When the neutral point defect V_N in Zr6ON (R32) (N-rich) is calculated with r2SCAN, the formation energy E_f is 4.1 eV.